First-principles data

We ran hybrid DFT (HSE06) on HfZrCTe [P6₃mc, No. 186] and found that its electronic density of states near the Fermi level (within about 0.4 eV) is 0.218 states/eV per atom.